tetragonal niobium trialuminide (Al₃Nb) [I4/mmm], off-stoichiometric, +0.2 at.% Al, Strukturbericht D0_22; r²SCAN + dilute-defect thermodynamics (remark: this method missed its lab check on diffusion in compounds; a lower path may exist); effective activation energy at 300 °C of diffusion by the Nb vacancy, formation plus migration (in the basal plane): 4.62 eV; effective activation energy at 300 °C of diffusion by the divacancy, formation plus migration (in the basal plane): 5.12 eV